DFT results

compound; space group; functional; result
Ti2Pd3Cu2; No. 12; r2SCAN; "electrons per atom (filled shells, Ti 3d) 2.8; band centre from the Fermi level (filled shells, Ti 3d) -2.35 eV; electrons per atom (filled shells, Pd 4d) 9.3; band centre from the Fermi level (filled shells, Pd 4d) -3.67 eV; electrons per atom (filled shells, Cu 3d) 9.7; band centre from the Fermi level (filled shells, Cu 3d) -3.24 eV"
Y6PdP2Se3; No. 12; r2SCAN; "electrons per atom (filled shells, Y 4d) 2.0; electrons per atom (filled shells, Pd 4d) 9.3; band centre from the Fermi level (filled shells, Pd 4d) -3.64 eV; electrons per atom (filled shells, P 3p) 4.0; band centre from the Fermi level (filled shells, P 3p) -3.25 eV; electrons per atom (filled shells, Se 4p) 4.7"
Rb2Te3; No. 62; r2SCAN+rVV10; "electrons per atom (filled shells, Rb 4p) 6.0; band centre from the valence band top (filled shells, Rb 4p) -11.26 eV; electrons per atom (filled shells, Te 5s) 1.9; band centre from the valence band top (filled shells, Te 5s) -10.55 eV; electrons per atom (filled shells, Te 5p) 4.5; band centre from the valence band top (filled shells, Te 5p) -2.01 eV"
Tl3Bi2NpSe6; No. 12; r2SCAN+rVV10; "electrons per atom (filled shells, Tl 6s) 1.9; band centre from the valence band top (filled shells, Tl 6s) -5.06 eV; electrons per atom (filled shells, Tl 6p) 1.0; electrons per atom (filled shells, Bi 6s) 2.0; band centre from the valence band top (filled shells, Bi 6s) -10.81 eV; electrons per atom (filled shells, Bi 6p) 2.3"
Ce3PrNd2N6; No. 12; r2SCAN; "electrons per atom (filled shells, Nd 5d) 1.6; band centre from the Fermi level (filled shells, Nd 5d) -2.61 eV; electrons per atom (filled shells, N 2p) 4.0; band centre from the Fermi level (filled shells, N 2p) -2.74 eV"
La4Zn3Sn; No. 166; r2SCAN; "electrons per atom (filled shells, Sn 5s) 1.4; band centre from the Fermi level (filled shells, Sn 5s) -7.18 eV; electrons per atom (filled shells, Sn 5p) 2.9; band centre from the Fermi level (filled shells, Sn 5p) -1.75 eV"
TiVCP; No. 187; r2SCAN; "electrons per atom (filled shells, Ti 3d) 2.9; band centre from the Fermi level (filled shells, Ti 3d) -2.92 eV; electrons per atom (filled shells, V 3d) 3.9; band centre from the Fermi level (filled shells, V 3d) -2.79 eV; electrons per atom (filled shells, C 2p) 3.3; band centre from the Fermi level (filled shells, C 2p) -3.85 eV"
HfSnO4; No. 65; r2SCAN; "electrons per atom (filled shells, O 2p) 5.0; band centre from the valence band top (filled shells, O 2p) -2.36 eV"
NiRh5Zn4; No. 123; r2SCAN; "electrons per atom (filled shells, Ni 3d) 8.6; band centre from the Fermi level (filled shells, Ni 3d) -2.35 eV; electrons per atom (filled shells, Rh 4d) 8.6; band centre from the Fermi level (filled shells, Rh 4d) -2.13 eV; electrons per atom (filled shells, Zn 3d) 10; band centre from the Fermi level (filled shells, Zn 3d) -6.77 eV"
C14H12F2N6O2S; No. 2; r2SCAN+rVV10; "electrons per atom (filled shells, N 2p) 3.5; band centre from the valence band top (filled shells, N 2p) -4.34 eV; electrons per atom (filled shells, S 3p) 1.5; band centre from the valence band top (filled shells, S 3p) -7.47 eV; electrons per atom (filled shells, F 2p) 5.3; band centre from the valence band top (filled shells, F 2p) -5.77 eV"
La3Sc2Ag3; No. 71; r2SCAN; "electrons per atom (filled shells, Ag 4d) 9.7; band centre from the Fermi level (filled shells, Ag 4d) -5.13 eV"
SrPt4B; No. 191; r2SCAN; "electrons per atom (filled shells, Pt 5d) 9.0; band centre from the Fermi level (filled shells, Pt 5d) -3.24 eV; electrons per atom (filled shells, B 2p) 2.5; band centre from the Fermi level (filled shells, B 2p) -5.17 eV"
LaPdHg; No. 189; r2SCAN; "electrons per atom (filled shells, Hg 5d) 9.9; band centre from the Fermi level (filled shells, Hg 5d) -7.66 eV"
Cs3Sr2PbBr9; No. 164; r2SCAN+rVV10; "electrons per atom (filled shells, Cs 5p) 6.0; band centre from the valence band top (filled shells, Cs 5p) -7.20 eV; electrons per atom (filled shells, Pb 6s) 2.0; band centre from the valence band top (filled shells, Pb 6s) -5.83 eV; electrons per atom (filled shells, Pb 6p) 1.4; electrons per atom (filled shells, Br 4p) 5.7"
TiPd2Al3; No. 123; r2SCAN; "electrons per atom (filled shells, Ti 3d) 3.0; band centre from the Fermi level (filled shells, Ti 3d) -1.37 eV; electrons per atom (filled shells, Pd 4d) 9.4; band centre from the Fermi level (filled shells, Pd 4d) -4.17 eV; electrons per atom (filled shells, Al 3p) 2.2; band centre from the Fermi level (filled shells, Al 3p) -3.78 eV"
thallium nickelate; No. 62; r2SCAN+U; "electrons per atom (filled shells, O 2p) 4.9; band centre from the Fermi level (filled shells, O 2p) -3.03 eV"
CsLuCuTe3; No. 11; r2SCAN+rVV10; "electrons per atom (filled shells, Cs 5p) 6.0; band centre from the Fermi level (filled shells, Cs 5p) -8.64 eV; electrons per atom (filled shells, Lu 5d) 2.0; electrons per atom (filled shells, Lu 4f) 14; band centre from the Fermi level (filled shells, Lu 4f) -4.65 eV; electrons per atom (filled shells, Cu 3d) 9.7"
KVPS5; C2/m; r2SCAN+rVV10; "electrons per atom (filled shells, K 3p) 6.0; band centre from the valence band top (filled shells, K 3p) -13.54 eV; electrons per atom (filled shells, V 3d) 3.7; band centre from the valence band top (filled shells, V 3d) -2.70 eV; electrons per atom (filled shells, P 3p) 2.8; electrons per atom (filled shells, S 3p) 4.6"
C13H8I2O; No. 37; r2SCAN+rVV10; "electrons per atom (filled shells, C 2p) 2.8; band centre from the valence band top (filled shells, C 2p) -4.57 eV; electrons per atom (filled shells, H 1s) 0.7; band centre from the valence band top (filled shells, H 1s) -5.66 eV; electrons per atom (filled shells, O 2p) 4.6; band centre from the valence band top (filled shells, O 2p) -3.06 eV"
MgZr2Co2; No. 71; r2SCAN; "electrons per atom (filled shells, Zr 4d) 3.3; band centre from the Fermi level (filled shells, Zr 4d) -2.05 eV; electrons per atom (filled shells, Co 3d) 7.9; band centre from the Fermi level (filled shells, Co 3d) -2.13 eV"
HfZrSb; P4/nmm; r2SCAN; "electrons per atom (filled shells, Hf 5d) 3.3; band centre from the Fermi level (filled shells, Hf 5d) -1.90 eV; electrons per atom (filled shells, Zr 4d) 3.2; band centre from the Fermi level (filled shells, Zr 4d) -2.08 eV; electrons per atom (filled shells, Sb 5s) 1.4; band centre from the Fermi level (filled shells, Sb 5s) -10.56 eV"
yttrium niobate; No. 12; r2SCAN; "electrons per atom (filled shells, Y 4d) 1.1; band centre from the valence band top (filled shells, Y 4d) -2.44 eV; electrons per atom (filled shells, Nb 4d) 2.5; band centre from the valence band top (filled shells, Nb 4d) -3.16 eV; electrons per atom (filled shells, O 2p) 4.9; band centre from the valence band top (filled shells, O 2p) -1.83 eV"
La2ScCo9; No. 166; r2SCAN; "electrons per atom (filled shells, Co 3d) 7.8; band centre from the Fermi level (filled shells, Co 3d) -2.53 eV"
defect chalcopyrite zinc thiogallate; No. 82; r2SCAN; "electrons per atom (filled shells, Zn 3d) 10; band centre from the valence band top (filled shells, Zn 3d) -5.98 eV; electrons per atom (filled shells, Ga 4s) 1.0; band centre from the valence band top (filled shells, Ga 4s) -7.42 eV; electrons per atom (filled shells, Ga 4p) 1.7; electrons per atom (filled shells, S 3p) 4.7"
Pd9AgBi2; No. 123; r2SCAN; "electrons per atom (filled shells, Bi 6p) 2.9; band centre from the Fermi level (filled shells, Bi 6p) -4.52 eV"
NaCa3PtO6; No. 167; r2SCAN; "electrons per atom (filled shells, Pt 5d) 7.4; band centre from the Fermi level (filled shells, Pt 5d) -4.57 eV; electrons per atom (filled shells, O 2p) 5.2; band centre from the Fermi level (filled shells, O 2p) -2.53 eV"
La5GeBi2; No. 55; r2SCAN+rVV10; "electrons per atom (filled shells, Ge 4p) 2.8; band centre from the Fermi level (filled shells, Ge 4p) -1.66 eV; electrons per atom (filled shells, Bi 6s) 1.6; band centre from the Fermi level (filled shells, Bi 6s) -10.89 eV; electrons per atom (filled shells, Bi 6p) 3.6; band centre from the Fermi level (filled shells, Bi 6p) -2.48 eV"
ScPdPtCu; F-43m; r2SCAN; "electrons per atom (filled shells, Cu 3d) 9.8; band centre from the Fermi level (filled shells, Cu 3d) -2.46 eV"
C13H13Cl2CuN3OS; No. 2; r2SCAN+rVV10; "electrons per atom (filled shells, Cl 3p) 5.6; band centre from the valence band top (filled shells, Cl 3p) -2.37 eV"
Y2HgO4; No. 12; r2SCAN; "electrons per atom (filled shells, Y 4d) 1.2; band centre from the valence band top (filled shells, Y 4d) -2.24 eV; electrons per atom (filled shells, Hg 5d) 9.6; band centre from the valence band top (filled shells, Hg 5d) -6.03 eV; electrons per atom (filled shells, O 2p) 5.0; band centre from the valence band top (filled shells, O 2p) -1.66 eV"
LaPd6In6; No. 71; r2SCAN; "electrons per atom (filled shells, In 5s) 1.1; band centre from the Fermi level (filled shells, In 5s) -5.67 eV; electrons per atom (filled shells, In 5p) 1.9; band centre from the Fermi level (filled shells, In 5p) -3.25 eV"
La2Pd6P; No. 166; r2SCAN; "electrons per atom (filled shells, La 5d) 2.0; band centre from the Fermi level (filled shells, La 5d) -3.27 eV; electrons per atom (filled shells, La 4f) 0.2; band centre from the Fermi level (filled shells, La 4f) -2.81 eV; electrons per atom (filled shells, Pd 4d) 9.2; band centre from the Fermi level (filled shells, Pd 4d) -3.39 eV"